Calculated properties

Compound & Symmetry & Method & Remark & net magnetization [μ_B/atom] \\
\hline
Al3Fe2 & P-3m1 & optB88-vdW & not the ground state & 0.69 \\
Co3RuGeSi3 & R3 & mBEEF & - & 0.17 \\
Fe3V & Pm-3m & r²SCAN & doubtful & 1.19 \\
lithium niobate-type FeO3Ti & - & MS1 & - & 0.00 \\